DFT results

RuIr3 (space group Pmmm) | DFT-PBEsol | room-temperature resistivity 5.7 uOhm cm
LaIrSb (space group P63/mmc) | DFT-r2SCAN | ΔEf -0.94 eV per atom
Ba2Sr4ZrO8 (space group I4/mmm) | r²SCAN+D3(BJ) | calculated band gap 3.45 eV
Rb2InSbTe4 (space group P2/m) | DFT-PBEsol (remark: without LO-TO splitting) | highest Γ-point phonon frequency 158 cm⁻¹
MoTiSiGe3 (space group C2) | DFT-HSE06 | calculated band gap 0.00 eV
V6CN5 (space group Amm2), fixed Ta6CN5 cell | optB88-vdW | DOS near EF (about ±0.4 eV) 0.372 states/eV per atom
MoCo2 (space group Cmcm), under an applied pressure of 20 GPa | r²SCAN+rVV10+SOC | atomic volume 11.0 Å3/atom
SrSnF6 (space group R-3m) | r²SCAN+rVV10 (remark: doubtful) | directionally averaged hole effective mass (harmonic mean) 2.661 m_0